DFT results

Cr1 O7 Pt2 (P2_1); r2SCAN+rVV10; theoretical band gap 0.18 eV
B3 N8 P3 (Cc); DFT-HSE06; Young's modulus in HSE06 516 GPa; shear modulus 213.7 GPa; bulk modulus 294 GPa
Ru3S5F2 (Cmcm); r2SCAN+rVV10; density 5.34 g/cm³; energy above competing phases 280 meV/atom; cohesive energy 4.49 eV/atom
Mo1 N4 Y2 (P2_12_12_1); DFT-r2SCAN; density 5.80 g/cm³; energy above competing phases 85 meV/atom; cohesive energy 5.99 eV/atom
Cu1 Hg1 Pu1 (Imma); DFT-r2SCAN; largest atomic moment 5.27 μB; magnetisation 0.00 T; size of the spin polarisation at Fermi level 0.00 %; lead of parallel spins over the best other order -8 meV per magnetic atom
C3 Nb3 Y1 (Cm); DFT-PBEsol; magnetic moment 0.00 μB per atom
CdZn4Te5 (R3m); HSE06+D3; theoretical band gap 2.02 eV
Nb1 O5 P1 (P-4m2); DFT-r2SCAN; formation energy -2.68 eV per atom
Ni4 Sb3 Te2 (P6_3/mmc); DFT-r2SCAN; shear modulus 22 GPa; Young's modulus 58 GPa
Ba2 Hf1 Nb1 Te6 (Cm); DFT-r2SCAN; magnetic moment 0.00 μB per atom
Y2CoNi9 (Cmmm); DFT-r2SCAN; largest atomic moment 1.90 μB; magnetisation 0.37 T; size of the spin polarisation at Fermi level 56 %; lead of parallel spins over the best other order 42 meV per magnetic atom
C2 Ca1 Co2 Lu1 (P-4m2), (113) facet; DFT-r2SCAN; work function 3.04 eV
Hf1 La2 O12 Ra1 Sc2 Y2 (P1); DFT-r2SCAN; formation energy -3.71 eV per atom
Fe1 Ga1 Mo1 O6 (P-6m2); r2SCAN+U; shear modulus 34 GPa; Young's modulus 92 GPa
Fe1 Ga2 S5 (Pmn2_1); HSE06+D3; theoretical least direct gap 2.14 eV; density 3.69 g/cm³
Mg1 Nb2 Si1 (Pmc2_1); DFT-r2SCAN; volume 17.9 Å³ per atom